β-Si<sub>3</sub>N<sub>4</sub>, boron replacing silicon (B<sub>Si</sub>), charge -1, no free-carrier scattering, 1e20 defects/cm³
functional: r2SCAN + T-matrix and Boltzmann transport
remark: this method missed its lab check on dopants that give free carriers; the defect's scattering is probably a little low; this method makes the pure crystal's conductivity far too high
κ<sub>L</sub> (⊥ c, 300 K): 123 W/mK
κ<sub>L</sub> ∥ c at 300 K: 266 W/mK